Crystal	Symmetry	Case	Method	Remark	Result
Mo$_{4}$Ag$_{3}$O$_{12}$	Im$\bar{3}$	-	BEEF-vdW	-	D(E) averaged from about 0.4 eV below to about 0.4 eV above E$_{F}$ 0.227 states/eV per atom
Zr$_{2}$Fe$_{8}$SiGe$_{3}$	Amm2	spin-unpolarized	DFT-PBEsol	-	D(E) averaged from about 0.4 eV below to about 0.4 eV above E$_{F}$ 1.212 states/eV per atom; total energy with respect to the ferromagnetically initialised solution 52.09 meV per Fe atom
Bi$_{2}$Sn$_{3}$Sb$_{6}$	R3m	pressure: 0.5 GPa	DFT-PBEsol	-	D(E) averaged from about 0.4 eV below to about 0.4 eV above E$_{F}$ 0.408 states/eV per atom
Mo3PtS7Te	Pm	-2.4% uniaxial strain along [100]	OFR2	doubtful: the average over energy may be far from the value at the Fermi level itself, and can even change the other way	D(E) averaged from about 0.4 eV below to about 0.4 eV above E$_{F}$ 0.142 states/eV per atom
TaSe$_{2}$ (tantalum(IV) selenide)	P$\bar{6}$m2	+3% biaxial strain parallel to (0001)	r2SCAN+D3(BJ)	-	D(E) averaged from about 0.4 eV below to about 0.4 eV above E$_{F}$ 0.679 states/eV per atom; E$_{strained}$ − E$_{unstrained}$ 25.78 meV per atom; average in-plane stress (tensile positive) 6.014 GPa
NiSiP$_{2}$	P$\bar{4}$m2	P$\bar{4}$m2-ordered	WC	-	D(E) averaged from about 0.4 eV below to about 0.4 eV above E$_{F}$ 0.406 states/eV per atom
RuCoNi$_{2}$Si$_{8}$	R$\bar{3}$m	pressure: 6 GPa	DFT-HSE06	-	D(E) averaged from about 0.4 eV below to about 0.4 eV above E$_{F}$ 0.199 states/eV per atom
Pd$_{2}$AgSn	Pmmm	-	r2SCAN-L	-	D(E) averaged from about 0.4 eV below to about 0.4 eV above E$_{F}$ 0.480 states/eV per atom
HfPtS4	I41md	-	PBEsol+SOC	-	D(E) averaged from about 0.4 eV below to about 0.4 eV above E$_{F}$ 0.433 states/eV per atom
Zr₂V₄TaMoGe₄	I4mm, #107	-	DFT-PBEsol	-	D(E) averaged from about 0.4 eV below to about 0.4 eV above E$_{F}$ 0.566 states/eV per atom; G$_{H}$ 64.98 GPa; Young's modulus (Voigt–Reuss–Hill average) 174.4 GPa; elastic constant C$_{11}$ 392.6 GPa; elastic constant C$_{12}$ 41.89 GPa; elastic constant C$_{13}$ 109.6 GPa
NbWCu2Al4	C222	C222 order	r2SCAN+SOC	-	D(E) averaged from about 0.4 eV below to about 0.4 eV above E$_{F}$ 0.554 states/eV per atom
V$_{2}$Sn$_{2}$S$_{7}$Se	P3m1	pressure: 1 GPa	r2SCAN+rVV10	doubtful: the average over energy may be far from the value at the Fermi level itself, and can even change the other way	D(E) averaged from about 0.4 eV below to about 0.4 eV above E$_{F}$ 0.384 states/eV per atom
Mn$_{4}$Co$_{8}$SnPb$_{3}$	Pm$\bar{3}$m	-0.8% [001] uniaxial strain	DFT-r2SCAN	-	D(E) averaged from about 0.4 eV below to about 0.4 eV above E$_{F}$ 0.588 states/eV per atom; near-E$_{F}$ spin polarization -9.39 %; maximum spin magnetic moment on a single atom 3.581 Bohr magnetons
GdCoPbSi$_{2}$	Ama2	-	HISS	-	D(E) averaged from about 0.4 eV below to about 0.4 eV above E$_{F}$ 0.257 states/eV per atom; near-E$_{F}$ spin polarization 0.69 %; maximum spin magnetic moment on a single atom 7.110 Bohr magnetons
YCo2Si2	I4/mmm	-	DFT (LDA)	-	D(E) averaged from about 0.4 eV below to about 0.4 eV above E$_{F}$ 0.623 states/eV per atom
Fe$_{3}$Co$_{6}$Ni$_{2}$Pd$_{4}$	Cm	Cm configuration, 67% heteroatomic pairs	DFT-r2SCAN	-	D(E) averaged from about 0.4 eV below to about 0.4 eV above E$_{F}$ 0.898 states/eV per atom; near-E$_{F}$ spin polarization -70.30 %; maximum spin magnetic moment on a single atom 3.042 Bohr magnetons